{"formula": "NbSiC2", "sg": "#156", "xc": "PBE", "crystal density [g/cm^3]": 4.875, "average nearest-neighbour interatomic distance [Å]": 1.974, "a [Å]": 3.218, "lattice constant c [Å]": 11.02, "mean bond length between the Nb site and its 4 nearest neighbours [Å]": 2.076}
{"formula": "Al2InGaO6", "sg": "#187", "xc": "PBEsol", "crystal density [g/cm^3]": 5.113, "average nearest-neighbour interatomic distance [Å]": 1.973, "a [Å]": 3.250, "lattice constant c [Å]": 11.88, "mean bond length between the Al site and its 6 nearest neighbours [Å]": 2.068}
{"formula": "pyrite-type PtAs2", "experiment": "density = 10.5 g/cm³ (sperrylite), a = 5.968 Å (pyrite, 298 K, X-ray diffraction)", "xc": "PBEsol", "crystal density [g/cm^3]": 10.70, "average nearest-neighbour interatomic distance [Å]": 2.451, "a [Å]": 5.983, "mean bond length between the As site and its 4 nearest neighbours [Å]": 2.479}
{"formula": "BAlAsSb", "sg": "#160", "xc": "PBEsol", "crystal density [g/cm^3]": 4.726, "average nearest-neighbour interatomic distance [Å]": 2.230, "a [Å]": 3.844, "lattice constant c [Å]": 19.32, "mean bond length between the B site and its 4 nearest neighbours [Å]": 2.277}
{"formula": "Al8P7As", "sg": "#8", "xc": "r2SCAN", "crystal density [g/cm^3]": 2.537, "average nearest-neighbour interatomic distance [Å]": 2.373, "a [Å]": 13.47, "b-axis lattice constant [Å]": 7.774, "lattice constant c [Å]": 6.732, "cell angle beta (conventional cell) [°]": 109.5}
{"formula": "Au", "sg": "#139", "experiment": "Au (Fm-3m): density = 19.32 g/cm³ (cast)", "xc": "PBEsol", "crystal density [g/cm^3]": 19.10, "average nearest-neighbour interatomic distance [Å]": 2.832, "a [Å]": 3.452, "lattice constant c [Å]": 2.873, "d_min(Au–any atom) [Å]": 2.832}
{"formula": "K2CuAsCl6", "sg": "#225", "xc": "PBEsol", "crystal density [g/cm^3]": 2.986, "average nearest-neighbour interatomic distance [Å]": 2.647, "a [Å]": 9.848, "mean bond length between the As site and its 6 nearest neighbours [Å]": 2.494}
{"formula": "Bi7AsS4", "sg": "#156", "xc": "PBE+D3(BJ)", "crystal density [g/cm^3]": 8.431, "average nearest-neighbour interatomic distance [Å]": 2.909, "a [Å]": 4.031, "lattice constant c [Å]": 23.32, "S-site bond distance averaged over the first neighbor shell [Å]": 2.955}
{"formula": "Hf2Au", "sg": "#139", "experiment": "a = 3.231, c = 11.606 Å (C11b)", "xc": "PBEsol", "crystal density [g/cm^3]": 15.54, "average nearest-neighbour interatomic distance [Å]": 2.936, "a [Å]": 3.203, "lattice constant c [Å]": 11.54, "mean bond length between the Au site and its 12 nearest neighbours [Å]": 3.025}
{"formula": "Na2CaH2Cl2", "sg": "#123", "xc": "PBE+D3(BJ)", "crystal density [g/cm^3]": 1.675, "average nearest-neighbour interatomic distance [Å]": 2.514, "a [Å]": 4.141, "lattice constant c [Å]": 9.195, "mean bond length between the Na site and its 8 nearest neighbours [Å]": 2.990}
{"formula": "Sc3InN4", "sg": "Cmmm", "xc": "PBEsol", "crystal density [g/cm^3]": 5.515, "average nearest-neighbour interatomic distance [Å]": 2.229}
{"formula": "Cr3GaB4", "sg": "#47", "xc": "PBEsol", "crystal density [g/cm^3]": 6.535, "average nearest-neighbour interatomic distance [Å]": 1.947, "a [Å]": 2.913, "b-axis lattice constant [Å]": 2.928, "lattice constant c [Å]": 8.014, "mean bond length between the Ga site and its 2 nearest neighbours [Å]": 2.226}
{"formula": "CsSrGa4H4", "sg": "#10", "xc": "PBEsol", "crystal density [g/cm^3]": 4.644, "average nearest-neighbour interatomic distance [Å]": 1.871, "a [Å]": 5.426, "b-axis lattice constant [Å]": 4.381, "lattice constant c [Å]": 7.573, "cell angle beta (conventional cell) [°]": 90.45}
{"formula": "Ag2Se", "sg": "#139", "experiment": "Ag2Se (orthorhombic, P212121): density = 8.2 g/cm³", "xc": "LDA", "crystal density [g/cm^3]": 8.147, "average nearest-neighbour interatomic distance [Å]": 2.693, "a [Å]": 4.466, "lattice constant c [Å]": 6.023, "d_min(Ag–any atom) [Å]": 2.693}
{"formula": "Sn4Si", "sg": "R-3m", "xc": "PBEsol", "crystal density [g/cm^3]": 5.278, "average nearest-neighbour interatomic distance [Å]": 2.689, "a [Å]": 4.476, "lattice constant c [Å]": 54.72, "mean bond length between the Sn site and its 4 nearest neighbours [Å]": 2.761}
{"formula": "Zn2SSe", "sg": "#38", "xc": "r2SCAN+rVV10", "crystal density [g/cm^3]": 5.064, "average nearest-neighbour interatomic distance [Å]": 2.463, "a [Å]": 3.568, "b-axis lattice constant [Å]": 3.549, "lattice constant c [Å]": 12.52, "mean bond length between the Zn site and its 5 nearest neighbours [Å]": 2.541}
{"formula": "ZrVMnOs", "sg": "F-43m", "xc": "PBE", "crystal density [g/cm^3]": 10.78, "average nearest-neighbour interatomic distance [Å]": 2.686, "a [Å]": 6.203, "mean bond length between the V site and its 8 nearest neighbours [Å]": 2.686}
{"formula": "GdPtSn2", "sg": "P4/mmm", "xc": "PBEsol", "crystal density [g/cm^3]": 11.41, "average nearest-neighbour interatomic distance [Å]": 3.112, "a [Å]": 4.434, "lattice constant c [Å]": 4.367, "mean bond length between the Gd site and its 12 nearest neighbours [Å]": 3.119}
{"formula": "YPb2Ge2", "sg": "#164", "xc": "PBE", "crystal density [g/cm^3]": 7.436, "average nearest-neighbour interatomic distance [Å]": 2.895, "a [Å]": 4.290, "lattice constant c [Å]": 9.088, "mean bond length between the Pb site and its 4 nearest neighbours [Å]": 3.128}
{"formula": "CdGeAs4O2", "sg": "#187", "xc": "PBEsol", "crystal density [g/cm^3]": 6.245, "average nearest-neighbour interatomic distance [Å]": 2.498, "a [Å]": 3.013, "lattice constant c [Å]": 17.48, "mean bond length between the O site and its 3 nearest neighbours [Å]": 2.056}
{"formula": "Mn2HgS3", "sg": "#156", "xc": "PBEsol", "crystal density [g/cm^3]": 4.978, "average nearest-neighbour interatomic distance [Å]": 2.424, "a [Å]": 4.006, "lattice constant c [Å]": 19.52, "mean bond length between the Mn site and its 4 nearest neighbours [Å]": 2.413}
{"formula": "BaSrZr2O6", "sg": "#225", "xc": "PBE", "crystal density [g/cm^3]": 5.616, "average nearest-neighbour interatomic distance [Å]": 2.277, "a [Å]": 8.413, "mean bond length between the Zr site and its 6 nearest neighbours [Å]": 2.103}
{"formula": "HgPbSSe", "sg": "R3m", "xc": "PBE", "crystal density [g/cm^3]": 8.325, "a [Å]": 4.212, "lattice constant c [Å]": 20.21, "mean bond length between the Hg site and its 6 nearest neighbours [Å]": 2.891}
{"formula": "WCoNi2Si8", "sg": "#10", "xc": "PBE", "crystal density [g/cm^3]": 5.730, "average nearest-neighbour interatomic distance [Å]": 2.346, "a [Å]": 7.152, "b-axis lattice constant [Å]": 3.662, "lattice constant c [Å]": 7.201, "cell angle beta (conventional cell) [°]": 116.0}
{"formula": "Sn5S2SeTe2", "sg": "I4mm", "xc": "PBE", "crystal density [g/cm^3]": 5.555, "average nearest-neighbour interatomic distance [Å]": 2.849, "a [Å]": 4.338, "lattice constant c [Å]": 31.52, "Sn-site bond distance averaged over the first neighbor shell [Å]": 3.059}
{"formula": "CaSrTi2O6", "sg": "#38", "xc": "PBE", "crystal density [g/cm^3]": 4.441, "average nearest-neighbour interatomic distance [Å]": 2.021, "a [Å]": 3.921, "b-axis lattice constant [Å]": 7.780, "lattice constant c [Å]": 7.831, "mean bond length between the Ca site and its 12 nearest neighbours [Å]": 2.767}
{"formula": "CuZn2O3", "sg": "I-4m2", "xc": "PBEsol", "crystal density [g/cm^3]": 5.760, "average nearest-neighbour interatomic distance [Å]": 1.960, "a [Å]": 3.189, "mean bond length between the Cu site and its 4 nearest neighbours [Å]": 1.958}
{"formula": "Na2Hf3Cl8", "sg": "R-3m", "xc": "PBE", "crystal density [g/cm^3]": 4.871, "average nearest-neighbour interatomic distance [Å]": 2.633, "a [Å]": 6.746, "lattice constant c [Å]": 22.45, "mean bond length between the Hf site and its 6 nearest neighbours [Å]": 2.608}
{"formula": "hexagonal CsMgCl3", "sg": "#194", "experiment": "density = 3.07 g/cm³ (hexagonal, CsNiCl3 type, single crystal, directly measured density), a = 7.269, c = 6.187 Å (hexagonal, CsNiCl3 type, single crystal, X-ray diffraction)", "xc": "PBE", "crystal density [g/cm^3]": 2.908, "average nearest-neighbour interatomic distance [Å]": 2.761, "a [Å]": 7.450, "lattice constant c [Å]": 6.261, "mean bond length between the Mg site and its 6 nearest neighbours [Å]": 2.519}
{"formula": "PbSi3C3Sn", "sg": "P3m1", "xc": "rev-vdW-DF2", "crystal density [g/cm^3]": 5.934, "average nearest-neighbour interatomic distance [Å]": 2.064, "a [Å]": 3.176, "lattice constant c [Å]": 28.59, "Pb-site bond distance averaged over the first neighbor shell [Å]": 3.028}
{"formula": "WTaS2Te2", "sg": "#6", "xc": "PBE+D3(BJ)", "crystal density [g/cm^3]": 8.516, "average nearest-neighbour interatomic distance [Å]": 2.544, "a [Å]": 5.940, "b-axis lattice constant [Å]": 3.369, "lattice constant c [Å]": 13.40, "cell angle beta (conventional cell) [°]": 95.86}
{"formula": "CsPbI2Br", "sg": "Pmmm", "case": "started as P21/m", "xc": "PBEsol", "crystal density [g/cm^3]": 5.110, "average nearest-neighbour interatomic distance [Å]": 3.275, "a [Å]": 4.542, "b-axis lattice constant [Å]": 5.804, "lattice constant c [Å]": 8.306, "d_min(Pb–any atom) [Å]": 2.902}